Calculated properties

| crystal | symmetry | theory | remark | maximum local moment m_max [μB] | magnetization [T] | absolute spin polarisation at the Fermi level [%] | ferromagnetic stabilization energy relative to the lowest competing magnetic order [meV per magnetic atom] |
|---|---|---|---|---|---|---|---|
| Sc2Ni7 | R-3m | r2SCAN | the magnetic order is undecided | 0.48 | 0.18 | 36 | 3 |